First-principles data

Task: estimate the r²SCAN on HSE06 geometries result for a Ge–Zn defect pair (GeAl–ZnAl) in w-aluminum nitride (charge -1, spin 1/2, about C1 symmetry, nucleus: N with 3 Al at 1.86 to 1.88 Å and 1 Ge at 1.99 Å, 1.99 Å from the atom with the most spin) (remark: this charge is never the stable one).
Answer: quadrupole coupling eQVzz/h of ¹⁴N 1.31 MHz and net spin on the atom (in its Voronoi cell) 0.146 electrons